DFT results

According to GGA-PBE, the vanadium carbide VC2 (space group P6/mmm) (on the lattice of VB2) has a density of states within about 0.2 eV of the Fermi level of 0.702 states/eV per atom, a mean Fermi velocity of 5.248 10⁵ m/s and a largest spin moment on one atom of 0.000 μB. At the GGA-PBEsol level, the Mn-Al compound Mn3Al (space group I4/mmm) (-2% biaxial strain in the (001) plane) shows a strain normal to the (001) plane of 3.121 %. At the PET-OMAD-S (machine-learned potential) level, CaF2-type NiSi2 (+2% uniaxial strain along [111]) shows a lowest optical phonon at the zone centre (negative if imaginary) of 295.8 cm⁻¹. At the GGA-PBEsol level, the Mg-Pd-In compound Mg2PdIn (space group F-43m) shows a formation energy of -0.38 eV per atom. At the HSE06@PBE level, sinoite (Si2N2O) (+2% biaxial strain in the (001) plane) shows a calculated band gap of 6.22 eV. At the GGA-PBEsol level, ordered In0.75Ga0.25AlO3 (space group R3) shows a volume of 10.0 Å³ per atom. According to GGA-PBE, the tungsten phosphide WP (space group P6_3mc) has a density of states within about 0.2 eV of the Fermi level of 0.656 states/eV per atom. At the GGA-PBE level, cubic perovskite SrNbO3 (space group Pm-3m) (-1.5% uniaxial strain along [110], other dimensions held) shows a mean distance to the nearest neighbour of 2.182 Å, a shortest distance from Sr to its first shell of neighbours of 2.830 Å and a longest distance from Sr to its first shell of neighbours of 2.873 Å. According to MACE-MPA-0 (machine-learned potential), ordered ScGa0.5Al0.5O3 (space group Cm) (remark: without LO-TO splitting) has a highest zone-center phonon frequency of 744 cm⁻¹. According to GGA-PBE, GeWO5 (space group Pmma) has a formation energy of -1.70 eV per atom. According to HSE06@PBE, an isolated sheet of ordered InSe0.5S0.5 (+1.5% biaxial strain in its plane) (remark: doubtful) has an ionization potential of 6.59 eV. At the r²SCAN level, GeC3O8 (space group C2) (+3% biaxial strain in the (001) plane) shows a mean electron effective mass of 0.87 electron masses.